First-principles data

When holes in MgZn3O4 [Cm] is calculated with HSE06 + spin-orbit coupling, the thermoelectric power at 900 K and a carrier density of 1e+18 cm⁻³ is 820 μV K⁻¹, the thermoelectric power at 900 K and a carrier density of 1e+19 cm⁻³ is 622 μV K⁻¹, the thermoelectric power at 900 K and a carrier density of 1e+20 cm⁻³ is 425 μV K⁻¹ and the thermoelectric power at 900 K and a carrier density of 1e+21 cm⁻³ is 233 μV K⁻¹.

When n-type carriers in ordered Ge0.1875Si0.8125 [P1] is calculated with r2SCAN + spin-orbit coupling (remark: The undoped crystal's own electrons and holes change the coefficient by 10 μV/K or more up to 10¹⁹ per cm³ at 900 K, and the second set's often at heavier doping and lower temperature too. Those values hang on the gap, and on giving electrons and holes the same relaxation time. r2SCAN usually makes a gap too narrow. HSE06 gives these bands a gap of 1.06 eV), the thermoelectric power at 900 K and a carrier density of 1e+18 cm⁻³ is -198 μV K⁻¹, the thermoelectric power at 900 K and a carrier density of 1e+19 cm⁻³ is -435 μV K⁻¹, the thermoelectric power at 900 K and a carrier density of 1e+20 cm⁻³ is -264 μV K⁻¹ and the thermoelectric power at 900 K and a carrier density of 1e+21 cm⁻³ is -101 μV K⁻¹.

We ran r2SCAN + spin-orbit coupling on hole-type charge carriers in ordered Cd0.75Zn0.25S [P-43m] and found that its thermoelectric power at 900 K and a carrier density of 1e+18 cm⁻³ is 759 μV K⁻¹, its thermoelectric power at 900 K and a carrier density of 1e+19 cm⁻³ is 561 μV K⁻¹, its thermoelectric power at 900 K and a carrier density of 1e+20 cm⁻³ is 364 μV K⁻¹ and its thermoelectric power at 900 K and a carrier density of 1e+21 cm⁻³ is 176 μV K⁻¹.

When hole-type charge carriers in TiSn9O20 [C2/m] is calculated with HSE06 + spin-orbit coupling, the thermoelectric power at 900 K and a carrier density of 1e+18 cm⁻³ is 687 μV K⁻¹, the thermoelectric power at 900 K and a carrier density of 1e+19 cm⁻³ is 488 μV K⁻¹, the thermoelectric power at 900 K and a carrier density of 1e+20 cm⁻³ is 292 μV K⁻¹ and the thermoelectric power at 900 K and a carrier density of 1e+21 cm⁻³ is 110 μV K⁻¹.

When hole-type charge carriers in CaMgGe [P-62m] is calculated with r2SCAN + spin-orbit coupling (remark: The undoped crystal's own electrons and holes change the coefficient by 10 μV/K or more up to 10¹⁸ per cm³ at 300 K, up to 10¹⁹ at 600 K and up to 10²⁰ at 900 K, and the second set's often at heavier doping and lower temperature too. Those values, of which some even have their sign reversed, hang on the gap, and on giving electrons and holes the same relaxation time. r2SCAN usually makes a gap too narrow. HSE06 gives these bands a gap of 0.24 eV), the thermoelectric power at 900 K and a carrier density of 1e+18 cm⁻³ is -68 μV K⁻¹, the thermoelectric power at 900 K and a carrier density of 1e+19 cm⁻³ is 8 μV K⁻¹, the thermoelectric power at 900 K and a carrier density of 1e+20 cm⁻³ is 174 μV K⁻¹ and the thermoelectric power at 900 K and a carrier density of 1e+21 cm⁻³ is 100 μV K⁻¹.

When n-type carriers in HfZrTiNi2Pd2As4 [Pm] is calculated with HSE06 + spin-orbit coupling, the thermoelectric power at 900 K and a carrier density of 1e+18 cm⁻³ is -8 μV K⁻¹, the thermoelectric power at 900 K and a carrier density of 1e+19 cm⁻³ is -8 μV K⁻¹, the thermoelectric power at 900 K and a carrier density of 1e+20 cm⁻³ is -17 μV K⁻¹ and the thermoelectric power at 900 K and a carrier density of 1e+21 cm⁻³ is -64 μV K⁻¹.

When holes in BaMgF4 [Cmc21] is calculated with HSE06 + spin-orbit coupling (remark: The holes are so heavy that they may hop rather than move in bands, which the calculation assumes), the thermoelectric power at 900 K and a carrier density of 1e+18 cm⁻³ is 926 μV K⁻¹, the thermoelectric power at 900 K and a carrier density of 1e+19 cm⁻³ is 728 μV K⁻¹, the thermoelectric power at 900 K and a carrier density of 1e+20 cm⁻³ is 530 μV K⁻¹ and the thermoelectric power at 900 K and a carrier density of 1e+21 cm⁻³ is 331 μV K⁻¹.

When n-type carriers in TeSO5 [P-1] is calculated with HSE06 + spin-orbit coupling (remark: The electrons are so heavy that they may hop rather than move in bands, which the calculation assumes), the thermoelectric power at 900 K and a carrier density of 1e+18 cm⁻³ is -738 μV K⁻¹, the thermoelectric power at 900 K and a carrier density of 1e+19 cm⁻³ is -540 μV K⁻¹, the thermoelectric power at 900 K and a carrier density of 1e+20 cm⁻³ is -341 μV K⁻¹ and the thermoelectric power at 900 K and a carrier density of 1e+21 cm⁻³ is -135 μV K⁻¹.

We ran HSE06 + spin-orbit coupling on n-type carriers in ZrGe2O6 [C2/c] and found that its thermoelectric power at 900 K and a carrier density of 1e+18 cm⁻³ is -662 μV K⁻¹, its thermoelectric power at 900 K and a carrier density of 1e+19 cm⁻³ is -464 μV K⁻¹, its thermoelectric power at 900 K and a carrier density of 1e+20 cm⁻³ is -271 μV K⁻¹ and its thermoelectric power at 900 K and a carrier density of 1e+21 cm⁻³ is -97 μV K⁻¹.

We ran r2SCAN + spin-orbit coupling on n-type carriers in ordered InAs0.5P0.5 [I-42d] (remark: The undoped crystal's own electrons and holes change the coefficient by 10 μV/K or more up to 10¹⁸ per cm³ at 900 K, and the second set's often at heavier doping and lower temperature too. Those values hang on the gap, and on giving electrons and holes the same relaxation time. r2SCAN usually makes a gap too narrow. HSE06 gives these bands a gap of 0.88 eV) and found that its thermoelectric power at 900 K and a carrier density of 1e+18 cm⁻³ is -246 μV K⁻¹ and its thermoelectric power at 900 K and a carrier density of 1e+19 cm⁻³ is -120 μV K⁻¹.

When n-type carriers in ZnPt3O6 [Cmmm] is calculated with r2SCAN + spin-orbit coupling (remark: The undoped crystal's own electrons and holes change the coefficient by 10 μV/K or more up to 10²⁰ per cm³ at 600 K and up to 10²⁰ at 900 K, and the second set's often at heavier doping and lower temperature too. Those values, of which some even have their sign reversed, hang on the gap, and on giving electrons and holes the same relaxation time. r2SCAN usually makes a gap too narrow. HSE06 gives these bands a gap of 1.12 eV), the thermoelectric power at 900 K and a carrier density of 1e+18 cm⁻³ is 221 μV K⁻¹, the thermoelectric power at 900 K and a carrier density of 1e+19 cm⁻³ is 202 μV K⁻¹, the thermoelectric power at 900 K and a carrier density of 1e+20 cm⁻³ is -52 μV K⁻¹ and the thermoelectric power at 900 K and a carrier density of 1e+21 cm⁻³ is -229 μV K⁻¹.

When hole-type charge carriers in K2LiAlP2 [Ibam] is calculated with HSE06 + spin-orbit coupling, the thermoelectric power at 900 K and a carrier density of 1e+18 cm⁻³ is 730 μV K⁻¹, the thermoelectric power at 900 K and a carrier density of 1e+19 cm⁻³ is 532 μV K⁻¹, the thermoelectric power at 900 K and a carrier density of 1e+20 cm⁻³ is 334 μV K⁻¹ and the thermoelectric power at 900 K and a carrier density of 1e+21 cm⁻³ is 151 μV K⁻¹.

We ran HSE06 + spin-orbit coupling on hole-type charge carriers in zinc-blende gallium monoarsenide [F-43m] and found that its thermoelectric power at 900 K and a carrier density of 1e+18 cm⁻³ is 614 μV K⁻¹, its thermoelectric power at 900 K and a carrier density of 1e+19 cm⁻³ is 418 μV K⁻¹, its thermoelectric power at 900 K and a carrier density of 1e+20 cm⁻³ is 234 μV K⁻¹ and its thermoelectric power at 900 K and a carrier density of 1e+21 cm⁻³ is 102 μV K⁻¹.

We ran r2SCAN + spin-orbit coupling on electrons in UTiNb2O10 [Fddd] (remark: The electrons are so heavy that they may hop rather than move in bands, which the calculation assumes) and found that its thermoelectric power at 900 K and a carrier density of 1e+18 cm⁻³ is -842 μV K⁻¹, its thermoelectric power at 900 K and a carrier density of 1e+19 cm⁻³ is -644 μV K⁻¹, its thermoelectric power at 900 K and a carrier density of 1e+20 cm⁻³ is -445 μV K⁻¹ and its thermoelectric power at 900 K and a carrier density of 1e+21 cm⁻³ is -243 μV K⁻¹.

When hole-type charge carriers in AlSiTe [R-3m] is calculated with HSE06 + spin-orbit coupling, the thermoelectric power at 900 K and a carrier density of 1e+18 cm⁻³ is 549 μV K⁻¹, the thermoelectric power at 900 K and a carrier density of 1e+19 cm⁻³ is 353 μV K⁻¹ and the thermoelectric power at 900 K and a carrier density of 1e+20 cm⁻³ is 169 μV K⁻¹.

We ran r2SCAN + spin-orbit coupling on n-type carriers in BiWSbO6 [C2] and found that its thermoelectric power at 900 K and a carrier density of 1e+18 cm⁻³ is -650 μV K⁻¹, its thermoelectric power at 900 K and a carrier density of 1e+19 cm⁻³ is -452 μV K⁻¹, its thermoelectric power at 900 K and a carrier density of 1e+20 cm⁻³ is -256 μV K⁻¹ and its thermoelectric power at 900 K and a carrier density of 1e+21 cm⁻³ is -91 μV K⁻¹.